Calculated properties

| compound | theory | specific interfacial energy [J m⁻²] |
|---|---|---|
| Re/CdS(10-10) contact | r2SCAN meta-GGA | 1.26 |